In₅Sn₆(1 1 0) surface (space group C2/m), 5.4 Å thin film
functional: PBEsol
surface formation energy: 0.39 J m-2

ScIn₂N₃(0 1 0) surface (space group Immm), 9.3 Å thin film
functional: PBEsol
surface formation energy: 0.94 J m-2

ReTe₂(0 0 1) surface (space group Pa3̄), 6.5 Å thin film
functional: PET-OMat-S (machine-learned potential)
surface formation energy: 0.11 J m-2

Cd₂HgS₂Se(0 1 0) surface (space group Imm2), 4.2 Å thin film
functional: PBEsol
surface formation energy: 0.27 J m-2

BaCu₂Si(1 0 0) surface (space group Pmmn), 6.2 Å thin film
functional: PBEsol
surface formation energy: 0.99 J m-2

Ta5Rh4Pd (space group P4/mmm), (101) surface, 8.4 Å film
functional: r2SCAN
surface formation energy: 2.75 J m-2

CaCuAs(101̄0) surface (space group P6̄2m), 17.5 Å thin film
functional: LDA
remark: doubtful: it includes the strain energy of another functional's geometry
surface formation energy: 1.13 J m-2

In₂Al₂BAs₅(112̄0) surface (space group R3m), 4.0 Å thin film
functional: r2SCAN
surface formation energy: 0.39 J m-2

Ba₂RhPdGa(1 0 1) surface (space group P4/nmm), 8.5 Å thin film
functional: r2SCAN
surface formation energy: 0.72 J m-2

WPt₈(0 0 1) surface (space group I4/mmm), 5.8 Å thin film
functional: HSE06
remark: doubtful: it includes the strain energy of another functional's geometry
surface formation energy: 2.33 J m-2

CrFe3Sb4 (space group P-3m1), (10-10) surface, 6.8 Å film
functional: HSE06
remark: doubtful: it includes the strain energy of another functional's geometry
surface formation energy: 0.54 J m-2

InAl₄N₅(1 0 0) surface (space group I4̄), 10.6 Å thin film
functional: PBEsol+D3
remark: doubtful: it includes the strain energy of another functional's geometry
surface formation energy: 3.91 J m-2

AuIn₄Sb(112̄0) surface (space group R3̄m), 9.2 Å thin film
functional: r2SCAN+SOC
remark: doubtful: it includes the strain energy of another functional's geometry
surface formation energy: 0.46 J m-2

Ta₂IrAl₃(101̄0) surface (space group P6₃/mmc), 4.4 Å thin film
functional: r2SCAN
surface formation energy: 2.22 J m-2

Ti4SnN2O (space group P-6m2), (11-20) surface, 6.1 Å film
functional: r2SCAN
surface formation energy: 1.91 J m-2

MgCd₃Se₃Te(112̄0) surface (space group P3m1), 8.7 Å thin film
functional: HSE06
surface formation energy: 0.26 J m-2